Simulation summary

F2 adsorbed on bare rutile SnO2(110), coverage 0.78 per nm², reacted: split into 2 × F (on Sn), 1 F-F bond opened by r2SCAN+rVV10 → total Bader charge on the initial adsorbate atoms -1.47 e, E_vac(after adsorption) − E_vac(before adsorption) 0.32 eV
SiH2I2/Ta(110), clean surface, coverage 0.81 per nm², reacted: split into SiH (on Ta), H (on Ta) and 2 × I (on Ta), 1 Si-H and 2 I-Si bonds opened by r2SCAN+rVV10 → total Bader charge on the initial adsorbate atoms -2.41 e, adsorption-induced work function change -0.55 eV